DFT results

Calculations on tetragonal ErLa2O4Cl (P4/mmm) with PBEsol+U (remark: not the ground state; doubtful: the run may have ended in a false, metastable or unconverged electronic or spin state) yield a density of electronic states g(E) within roughly 0.2 eV on either side of the Fermi level of 0.669 states/eV per atom and a spin polarization near the Fermi level of -100 %.
Calculations on Mn4CoGa (C2/m) with PET-OMat-S (machine-learned potential) yield a K_0 of 68 GPa.